First-principles data

[RPBE on rescaled r²SCAN geometries] Cu (copper) in Fm-3m, freestanding 0.76-nm-thick (110)-oriented thin film, 6 atomic layers (remark: this method missed its lab check on elements' work functions): work function = 4.24 eV
[r²SCAN ΔSCF on r²SCAN+rVV10 geometries] pristine Mo(110), Cl atom (bonded to 3 Mo of the surface; one of 2 alike) of the adsorbed product of the step MoCl4* → MoCl3* + Cl* (earlier: MoCl5 dissociates at its bond to Cl), coverage 0.89 per nm² (remark: its lab check passed, but had no case like this; the product may have lower forms): Cl 2p3/2 XPS peak position on a Fermi-referenced binding-energy scale calibrated with one measured line = 199.30 eV
[r²SCAN+rVV10] α-cristobalite SiO2(101) with 4.9 single silanols per nm², reaction O-SiPh(OMe)2* + H2O → O-SiPh(OH)(OMe)* + MeOH (co-reactant's ligand exchange; following O-H* + SiPh(OMe)3 → O-SiPh(OMe)2* + MeOH; the grafted Si is bonded to one O of the surface), 1.63 nm² cell: lower bound on the imaginary vibrational wavenumber of the transition state = 509 cm⁻¹
[DFT-r2SCAN] alpha-Al2O3 in R-3c, N on O's site next to a vacancy of Al, charge +4, C1 symmetry, local vibrational mode: the highest of 3, mainly a stretch of O-N (remark: its lab check passed, but had no case like this): isotopic shift in harmonic frequency on replacing the defect's ¹⁴N with ¹⁵N = -33.7 cm⁻¹, change in harmonic vibrational frequency on ¹⁸O labelling of one ¹⁶O lying 1.20 Å from the N of the defect = -30.5 cm⁻¹
[HSE06 on r²SCAN geometries] amorphous In-Zn mixed oxide with a molar In-to-Zn ratio of 1:3, O vacancy holding two H (charge +1; as two H on metals; the missing O was bonded to 1 In and 3 Zn; nearest metals Zn at 1.9 Å, Zn at 2.1 Å, Zn at 2.2 Å, In at 2.4 Å and Zn at 3.0 Å) (remark: not checked against measurements; a learned potential made the glass; the structure isn't a minimum in HSE06; this form is never the stable one in HSE06): standard deviation of the full EPR spectrum due to In, Ga and H hyperfine splittings = 12.8 mT, standard deviation σ of the entire In, Ga and H hyperfine pattern in ESR after removing the nucleus with the largest contribution = 6.1 mT, participation ratio (PR) of the spin density as a fraction of a roughly 150-atom cell = 0.075
[LAK on r²SCAN geometries] a-InGaZnO (In:Ga:Zn = 1:2:1), O atom (neighbours Ga at 1.91 Å (which has 3 O), In at 2.16 Å (6 O), In at 2.26 Å (5 O); 2.95 Å from the defect) at an O vacancy (charge +1; the missing O was bonded to 1 In, 2 Ga and 1 Zn; nearest metals Ga at 1.8 Å, In at 1.9 Å, Ga at 2.5 Å, Zn at 2.6 Å and Ga at 3.8 Å) (remark: a learned potential made the glass; this form is never the stable one in HSE06): s-orbital spin population in the atom's PAW sphere = 0.006 electrons, p contribution to the atom's net spin in its projector augmented-wave (PAW) sphere = 0.073 electrons
[HISS] a regular O atom near the interface of amorphous HfO2 on amorphous In2O3, 2.6 Å into the amorphous In2O3 from interface 2, total charge +1, reaction: O-H → H on another O, sought towards the channel's middle (remark: one path at one site in one model; an end point may not be fully relaxed; may include a change elsewhere in the stack; not checked against measurements): ΔE‡ (forward) = 0.08 eV
[PBEsol + Boltzmann transport with a constant mean free path] CaCuBi in P6_3/mmc, r2SCAN structure (remark: the same calculation in r2SCAN missed its lab check; without dispersion, so weakly bound layers or chains may lie too far apart; its Fermi surface is small, so slight doping could change this greatly; it has a gap, or nearly one, in some functional, so may be no metal; the mean Hall coefficient's sign depends on the scattering that is assumed; so anisotropic that a polycrystal's value can lie far from the mean): initial slope dρ_H/dB of the ordinary Hall resistivity for B ∥ a at 295 K (negative if electron-like) = -107 ×10⁻¹⁰ m³/C, ordinary weak-field Hall coefficient at 295 K with the field along the c axis (negative for electron-like carriers) = -1.95 ×10⁻¹⁰ m³/C, ordinary Hall effect (OHE) coefficient averaged over orientations at 295 K (weak field, negative for electrons) = -71.8 ×10⁻¹⁰ m³/C
[r²SCAN+rVV10] tetragonal (P42/nmc) ZrO2 with Ca on 6.25% of the cation sites and W on 6.25% of the cation sites, stress-free, one quasi-random Zr28Ca2W2O64 cell: density ρ = 6.143 g/cm³, effective polar optical phonon frequency = 217 cm⁻¹
[DFT-r2SCAN] amorphous In-Ga-Zn oxide (In:Ga:Zn = 1:1:2), Ga atom (neighbours O at 1.82, 1.85, 1.85 and 1.86 Å; nearest metal Ga at 3.06 Å; 2.46 Å from the defect) at interstitial H (charge 0; as H on metal; nearest metals Zn at 1.7 Å, Ga at 2.0 Å, Zn at 2.3 Å, Ga at 2.5 Å and Ga at 3.4 Å) (remark: a learned potential made the glass; the structure isn't a minimum in HSE06; this method's Ga and In couplings were 30 to 70% too small in two measured radicals; the isotropic part lacks core polarization; this form is never the stable one in HSE06): isotropic ⁶⁹Ga hyperfine interaction A_iso = -32.4 MHz, smallest-magnitude ⁶⁹Ga A-tensor principal value = -32.1 MHz, ⁶⁹Ga hyperfine coupling A_yy (intermediate-magnitude principal value) = -32.1 MHz, largest-magnitude ⁶⁹Ga A-tensor principal component = -32.9 MHz
[DFT-r2SCAN] wurtzite gallium mononitride, complex of H at an interstitial site and N-site O, in its lowest form at each charge (remark: the pair may not be bound; not checked against measurements): charge-state transition level (2+/0) referenced to the VBM = 1.49 eV, pressure coefficient of ε(+2/0) − E_V = -6 meV/GPa, pressure coefficient of the energy separation from the (+2/0) level up to the CBM = 42 meV/GPa
[r²SCAN+rVV10] single cadmium adatom on suspended monolayer ZrS2 (1T polytype) without defects (remark: this method missed its lab check; may not be converged): binding strength at the deepest site, measured from the isolated atom (positive if bound) = 0.30 eV, E_TS − E_free atom for penetration through the sheet = 3.71 eV, ΔE at the most stable site vs. bulk Cd = 1.03 eV, energy relative to bulk Cd at the transition state for passing through = 5.03 eV
[LAK + Boltzmann transport with a constant mean free path] Ti2Rh in I4/mmm, r2SCAN structure (remark: the same calculation in r2SCAN missed its lab check): apparent carrier density 1/(e·abs(⟨R_H⟩)) at 295 K = 7.75 ×10²² cm⁻³, Hall mobility at 295 K normalized to a 1 nm mean free path = 0.525 cm2/V·s
[HSE06 on r²SCAN geometries] low-density a-InGaZnO4 (ρ = 4.75 g/cm³), Zn atom (bonded to 3 O; to 4 O without the defect; 2.50 Å from the defect) at an O vacancy holding two H (charge 0; as two H on metals; the missing O was bonded to 2 In and 1 Zn; nearest metals In at 2.1 Å, In at 2.5 Å, Zn at 2.5 Å, Zn at 2.6 Å and Zn at 3.7 Å) (remark: such values missed their lab check; a learned potential made the glass): ⁶⁷Zn quadrupole coupling constant (C_Q) = 58.4 MHz
[r²SCAN with HSE06 band edges] zinc-blende AlAs in F-43m, interstitial H: charge-state transition level (1+/1-) referenced to the VBM = 1.03 eV, charge-state transition level (1+/1-) under the CBM = 1.06 eV
[rev-vdW-DF2] Mo2Cl10(cr), molecular crystal, space group Pnma, 4 formula units per primitive cell (remark: the crystal's electronic state is unsure): density ρ = 3.027 g/cm³, shortest lattice parameter = 6.021 angstrom, median of the three unit-cell edge lengths = 11.345 angstrom, lattice constant along the longest cell axis = 17.553 angstrom
[ωB97M-V//ωB97X-D3(BJ)] cleavage of the In(NH2)–F bond in gas-phase InF(NH2) (remark: not checked against measurements): bond cleavage energy at 0 K = 3.13 eV
[DFT-HSE06] monoclinic HfO2 in P21/c, interstitial Ti, charge -1, spin 1/2, about C1 symmetry, nucleus: Hf with 7 O at 2.10 to 2.28 Å and 1 Ti at 2.58 Å, 2.58 Å from the atom with the most spin (remark: hardly checked against measurements for such a metal; the orbital term is left out, and may be large; the isotropic part lacks core polarization): ¹⁷⁷Hf principal hyperfine coupling constant (smallest in magnitude) = 67.2 MHz, hafnium-177 hyperfine interaction tensor eigenvalue with the middle absolute value = 73.3 MHz, largest-magnitude principal value of the ¹⁷⁷Hf hyperfine tensor = 105 MHz
[ωB97M-V with measured sublimation enthalpies and rev-vdW-DF2's formation energy of the solid] reaction Ti(CH3CH(CH3)O)4(g) + 2 SiH2I2(g) → TiSi2(s) + 4 CH3C(CH3)O(g) + 2 H2(g) + 4 HI(g) (remark: this method missed its lab check): Δ_rH(298 K) = 6.56 eV
[DFT-r2SCAN] θ-copper dialuminide, Al-site Zr (remark: not checked against measurements): P_min, lowest principal value of the elastic dipole tensor P_ij (P > 0 for expansion) = -0.2 eV, intermediate eigenvalue of the elastic dipole tensor (positive for lattice expansion) = 4.2 eV, largest principal value of the elastic dipole tensor (positive for lattice expansion) = 12.4 eV
[ωB97X-D3(BJ)] gaseous ZrF4(OMe2)⁻, doublet, anion of: (dimethyl ether)tetrafluorozirconium (remark: the ion is at best metastable): Zr Hirshfeld charge = 0.43 e, lowest Hirshfeld (stockholder) charge at any one fluorine centre = -0.37 e, maximum Hirshfeld partial charge among the F atoms = -0.36 e, Hirshfeld charge on the dimethyl ether ligand = 0.02 e, Hirshfeld atomic spin population of zirconium = 0.87, lowest Hirshfeld atomic spin density among the F atoms = 0.02
[HSE06+rVV10 on r²SCAN+rVV10 geometries] one Li atom on free-standing monolayer 1H-WSe2 with two neighbouring Se vacancies in the upper face (remark: the same calculation in r2SCAN+rVV10 missed its lab check): binding strength at the deepest site, measured from the isolated atom (positive if bound) = 2.49 eV, E_TS − E_free atom for penetration through the sheet = 1.55 eV, energy relative to an adatom on the pristine sheet at its deepest site = -1.31 eV, saddle-point energy for permeation through the sheet, relative to an adatom on the pristine sheet = 2.73 eV
[r²SCAN ΔSCF on r²SCAN+rVV10 geometries] bare CoSi2(111), ending in a Si-Co-Si trilayer, C atom (in CHO; bonded to H and O, and to Co of the surface) of reacted HCOOH (split into OH (on Si) and CHO (on Co and Si)), coverage 0.91 per nm² (remark: its lab check passed, but had no case like this; other products may be lower): C 1s XPS peak position on a Fermi-referenced binding-energy scale calibrated with one measured line = 284.86 eV
[r²SCAN+rVV10] O-deficient, Ba-doped monoclinic ZrO2 (P21/c), 3.12% of cation sites holding Ba and 1.56% of O sites empty for charge neutrality, clamped to the polar phase's (001) plane at -3% biaxial strain, in its own lowest orientation, one quasi-random Zr31BaO63 cell: average Born effective charge of Ba = 2.93 e, average Born effective charge of Zr = 5.31 e, average Born effective charge of O = -2.66 e